{"formula": "Bi₁₀Ba₁₁", "sg": "#139", "xc": "r2SCAN+rVV10", "mean Bader effective charge QB of Ba [e]": 1.24, "mean Bader effective charge QB of Bi [e]": -1.36}
{"formula": "Th(SO₄)₂·9H₂O", "sg": "#11", "xc": "r2SCAN+rVV10", "formation energy [eV/atom]": -1.4}
{"formula": "Ag5Mn3Cl16", "sg": "Cm", "xc": "r2SCAN+U+rVV10", "minimum manganese–chlorine bond distance d_min [angstrom]": 2.27, "minimum silver–chlorine bond distance d_min [angstrom]": 2.48}
{"formula": "SnAu₉Ca₂", "sg": "#166", "xc": "r²SCAN", "optical reflectivity R at 450 nm [%]": 57, "optical reflectivity R at 550 nm [%]": 58, "optical reflectivity R at 633 nm [%]": 68, "optical reflectivity R at 650 nm [%]": 70}
{"formula": "AlCu", "sg": "#8", "xc": "r²SCAN", "elastic tensor component C44 [GPa]": 47.3, "elastic tensor component C55 [GPa]": 58.7, "elastic tensor component C66 [GPa]": 78.2, "elastic tensor component C15 [GPa]": 4.7, "elastic tensor component C25 [GPa]": -6.4, "elastic tensor component C35 [GPa]": -8.2}
{"formula": "Ni₅V", "sg": "#12", "xc": "r²SCAN", "shear modulus [GPa]": 100, "modulus of elasticity [GPa]": 263, "Poisson's ratio": 0.31, "D_calc [g cm⁻³]": 8.90, "K [GPa]": 233, "universal anisotropic index": 1.1}
{"formula": "BiMnO₃ (bismuth manganese trioxide)", "sg": "#9", "xc": "r2SCAN+U", "density of states at the Fermi energy including spin-orbit interaction [per eV per atom]": 0.07}
{"formula": "In₅PdY", "sg": "#123", "xc": "r²SCAN", "minimum palladium–indium bond distance d_min [angstrom]": 2.79, "minimum In–In interatomic distance [angstrom]": 3.01, "minimum yttrium–indium bond distance d_min [angstrom]": 3.22}
{"formula": "Ti₂ZrC₃", "sg": "#164", "xc": "r²SCAN", "mean Bader effective charge QB of Zr [e]": 1.95, "mean Bader effective charge QB of Ti [e]": 1.80, "mean Bader effective charge QB of C [e]": -1.85}
{"formula": "Ga₂Cu₄LaCa₂", "sg": "#12", "xc": "r²SCAN", "elastic tensor component C44 [GPa]": 42.8, "elastic tensor component C55 [GPa]": 25.5, "elastic tensor component C66 [GPa]": 24.8, "elastic tensor component C15 [GPa]": -3.5, "elastic tensor component C25 [GPa]": 2.6, "elastic tensor component C35 [GPa]": 7.5}
{"formula": "Cu2ZrTeSeS", "sg": "C2/m", "xc": "HSE06", "calculated lowest direct bandgap [eV]": 0.81, "calculated fundamental gap including spin–orbit effects [eV]": 0.48, "calculated direct band gap with SOC [eV]": 0.77}
{"formula": "SnTi₂P", "sg": "#160", "xc": "r²SCAN", "imaginary part of the dielectric constant due to interband transitions at 0.5 eV": 36, "imaginary part of the dielectric constant due to interband transitions at 0.75 eV": 34, "imaginary part of the dielectric constant due to interband transitions at 1 eV": 23, "imaginary part of the dielectric constant due to interband transitions at 1.25 eV": 20, "imaginary part of the dielectric constant due to interband transitions at 1.5 eV": 22, "imaginary part of the dielectric constant due to interband transitions at 2 eV": 21}
{"formula": "Sc₄Ge₂Sb", "sg": "#122", "xc": "r²SCAN", "elastic tensor component C11 [GPa]": 151, "elastic tensor component C12 [GPa]": 44.4, "elastic tensor component C13 [GPa]": 44.8, "elastic tensor component C33 [GPa]": 170, "elastic tensor component C44 [GPa]": 41.9, "elastic tensor component C66 [GPa]": 36.5}
{"formula": "Zn₃Mg₄Ca₂", "sg": "#12", "xc": "r²SCAN", "ρλ product along the least favorable axis [×10⁻¹⁶ Ω m²]": 35.9}
{"formula": "(NH4)2ReF6", "sg": "P-3m1", "xc": "r2SCAN+rVV10", "ab-plane hole mass [m_e]": 20}
{"formula": "PbOsF6", "sg": "P-1", "xc": "r²SCAN", "mean combined spin moment of each Os atom and the polarization it induces [μB]": 2}
{"formula": "TaRb₂SCl₅", "sg": "#107", "xc": "HSE06", "calculated lowest direct bandgap [eV]": 3.29, "calculated fundamental gap including spin–orbit effects [eV]": 3.25, "calculated direct band gap with SOC [eV]": 3.25}
{"formula": "SnGaAg₂Sr", "sg": "#44", "xc": "r²SCAN", "remark": "metallic, and in good metals electrons carry most of the heat", "electronic contribution to the thermal conductivity at 300 K (Wiedemann–Franz law) [W m⁻¹ K⁻¹]": 20, "ratio of bulk modulus to shear modulus": 2.63, "longitudinal wave velocity [km s⁻¹]": 3.56, "S-wave velocity VS [km s⁻¹]": 1.79, "mean acoustic wave velocity [km s⁻¹]": 2.00, "Debye temperature θD [K]": 208, "κph,min [W m⁻¹ K⁻¹]": 0.48}
{"formula": "AcCrO4Br", "sg": "C2/m", "xc": "r2SCAN shifted to the HSE06 gap", "refractive index along the b axis at 589 nm": 2.07, "refractive index (589 nm, 3° from c)": 2.20, "refractive index at 589 nm nearly parallel to a*": 2.26}
{"formula": "ZnPtMg₂Sr", "sg": "#107", "xc": "r²SCAN", "interband ε2 averaged over 800–2500 nm": 42}
{"formula": "Mn₃Cm₂Sb₃O₁₄", "sg": "#12", "xc": "r2SCAN+U", "minimum antimony–oxygen bond distance d_min [angstrom]": 1.92, "minimum manganese–oxygen bond distance d_min [angstrom]": 1.95, "closest curium–oxygen separation [angstrom]": 2.34}
{"formula": "CrBa₂S₃", "sg": "#62", "xc": "r2SCAN+rVV10", "largest sphere-integrated spin magnetic moment [μB]": 3.25, "average spin splitting in the highest 1 eV of occupied states [eV]": 0.002, "mean spin-splitting energy over the first 1 eV of the unoccupied bands [eV]": 0.005, "maximal spin polarization P of the charge current [%]": 8, "relative energy of the lowest-lying non-altermagnetic spin structure (lowest altermagnet taken as zero) [meV per magnetic atom]": 1.4}
{"formula": "CsThMo2O8Cl", "sg": "P21/c", "xc": "r²SCAN", "Vzz at the Cs nucleus [×10²¹ V/m²]": 4.59, "asymmetry parameter of the electric field gradient at Cs": 0.79, "Cs NQCC (absolute value) [MHz]": 0.381, "frequency of the uppermost Cs NQR line [MHz]": 0.076, "Vzz at the Th nucleus [×10²¹ V/m²]": 27.0, "asymmetry parameter of the electric field gradient at Th": 0.55}
{"formula": "NiCa₃Sb₃", "sg": "#12", "xc": "r2SCAN+rVV10", "unscreened plasma frequency [eV]": 2.39, "rms band velocity at the Fermi level [×10⁵ m/s]": 3.84, "ρλ [×10⁻¹⁶ Ω m²]": 35.2, "min. plasma freq. [eV]": 1.82, "largest principal plasma frequency [eV]": 2.96, "product of bulk resistivity and mean free path (ρ0λ) along the optimal axis [×10⁻¹⁶ Ω m²]": 24.7}